Computed values

Calculations on substitutional Zr on the Ga site in gallium(III) arsenide (zero net charge, N↑ − N↓ = 1) with HSE (remark: from a small supercell, whose images affect the defect strongly) yield an on-site force constant of Zr along the softest direction of 12.1 eV/Å², a Zr self-force constant in the principal direction of intermediate stiffness of 12.1 eV/Å² and an on-site spring constant k_max of zirconium in the direction of greatest stiffness of 12.9 eV/Å².